Calculated properties

CCSD(T) with measured sublimation enthalpies and rev-vdW-DF2's formation energy of the solid run on reaction Ti(N(CH3)2)3Cp(g) + 2 [AlCl3]2(g) + 13/2 H2(g) → Al3Ti(s) + AlHCl2(g) + 3 CH3NCH2(g) + 5/2 C2H4(g) + 10 HCl(g) finished: reaction enthalpy ΔH at T = 298 K = 17.30 eV
RPBE on rescaled r2SCAN geometries (VASP) run on Al in Fm-3m, Hf on Al's site at the intrinsic stacking fault on (111) (remark: not checked against measurements; the reference site may not be converged) finished: segregation energy at the site closest to the fault plane (negative = bound) = -0.136 eV